Calculated properties

| Compound | Symmetry | System | Method | Remark | ⁷³Ge Fermi contact hyperfine interaction [MHz] | Anisotropic ⁷³Ge hyperfine coupling constant b (A∥ = a + 2b) [MHz] |
|---|---|---|---|---|---|---|
| diamond-cubic Ge | Fd-3m | P on Ge's site next to a vacancy of Ge, at the measured lattice, charge 0, spin 1/2, about Cs symmetry, nucleus: Ge with 4 Ge at 2.44 to 2.47 Å, 4.18 Å from the atom with the most spin, mean of 2 alike | DD-PBE0 on HSE06 geometries | probably depends on the cell's size; sensitive to the k-mesh; rough, as it's sensitive to the k-mesh; the isotropic part lacks core polarization | -6.07 | -2.20 |